Compound  Space group  Case  Theory  Result
Li3PSe4  Pmn2_1, no. 31  -2.4% biaxial strain in the (010) plane  HISS  theoretical electronic band gap 3.33 eV
Ir2RuTi  P4/mmm, no. 123  -  PBEsol  mean atomic volume 14.0 Å^3/atom
Co2GaPtSc4  R-3m, no. 166  -  HSE12s  average DOS within approximately ±0.2 eV of the Fermi level 0.405 states/eV per atom; spin polarisation of the electronic states near the Fermi level 10.83 %; maximum spin magnetic moment on a single atom 1.959 Bohr magnetons
Cd3Se2Sn2Te3  C2/m, no. 12  +1.5% biaxial strain in the (001) plane  WC  theoretical electronic band gap 0.00 eV